[r²SCAN shifted to the HSE06 gap] Zr2O(AsO4)2 (Cmce, orthorhombic): refractive index at 589 nm (along a) = 1.75, refractive index at 589 nm (along b) = 1.91, refractive index at 589 nm (along c) = 1.85
[DFT-r2SCAN] Sr2Cu3AgGe4 (P-4m2, tetragonal): absorption of a small sphere in water (400 to 700 nm) = 31 μm²/μm³, absorption of a small sphere in water (700 to 1350 nm) = 4.5 μm²/μm³
[DFT-r2SCAN] LaPd4Ag2 (I4/mmm, tetragonal): field gradient Vzz (La) = -2.88 ×10²¹ V/m², field gradient's asymmetry (La) = 0.00, quadrupole coupling size (La) = 14.4 MHz, highest NQR line (La) = 3.08 MHz, field gradient Vzz (Pd) = 9.44 ×10²¹ V/m², field gradient's asymmetry (Pd) = 0.32
[r²SCAN shifted to the HSE06 gap] Rb3HoEr2O6 (C2/m, monoclinic) (remark: 4f levels left out): onset of direct absorption at 1 per μm = 5.32 eV, calculated onset above band gap = 0.20 eV, onset of direct absorption at 10 per μm = 5.61 eV, direct absorption at 589 nm = 0.00 per μm, efficiency of an ideal solar cell 0.5 μm thick by direct absorption = 0.0 %